Computed values

MS2 gives TiNbCu4 intermetallic (space group F-43m, no. 216) a density of electronic states g(E) within roughly 0.2 eV on either side of the Fermi level of 1.647 states/eV per atom.

revPBE gives the gold thallium telluride AuTlTe2 (space group I-4m2, no. 119) ((001) biaxial strain, ε_∥ = -2.25%, ε_⊥ = 0) a density of electronic states g(E) within roughly 0.2 eV on either side of the Fermi level of 0.453 states/eV per atom and a mean Fermi velocity ⟨v_F⟩ of 7.029 10⁵ m/s.

DFT (PBEsol) gives NbRuAl2 (space group I-4m2) a density of electronic states g(E) within roughly 0.2 eV on either side of the Fermi level of 0.536 states/eV per atom and a mean Fermi velocity ⟨v_F⟩ of 3.723 10⁵ m/s.

DFT-LDA gives NbSnS2Se2 (space group Cm) a density of electronic states g(E) within roughly 0.2 eV on either side of the Fermi level of 0.361 states/eV per atom.